Computed values

transition-state theory on rev-vdW-DF2//r2SCAN+rVV10 run on a-HfO2 with a surface OH coverage of 6.7 per nm², reaction O-H* + Y(MeCp)3 → O-Y(MeCp)2* + MeCpH (Y(MeCp)3 = tris(methylcyclopentadienyl)yttrium) at a full inhibitor layer of butanethiol (bound by BuSH + OH* → C4H9S* + H2O; 3.3 per nm²), less one molecule per cell,, 1.19 nm² cell, gas at 10 Pa (remark: not checked against measurements; an unconfirmed saddle; one patch of a glass that a learned potential made; with estimated vibrations) finished: Arrhenius E_a of the reaction from the adsorbed state at 250 °C = 0.77 eV, log10(k/s⁻¹) from the adsorbed state at 250 °C = 5.7, base-10 logarithm of the reverse rate coefficient in s⁻¹ at 250 °C = 7.6, log10 of the probability of reaction per gas-surface collision at 250 °C = -2.5